According to rev-vdW-DF2, Al(CH3)Cl2 adsorbed on the Mo(111) surface has a shortest Al–Mo bond length between adsorbate and surface of 2.68 angstrom, a shortest C–Mo bond length between adsorbate and surface of 2.27 angstrom, a shortest Cl–Mo bond length between adsorbate and surface of 2.48 angstrom, an Al–C bond distance in the adsorbate of 2.17 angstrom, a longest C-H bond length in the adsorbate of 1.11 angstrom and a longest Al-Cl bond length in the adsorbate of 2.37 angstrom.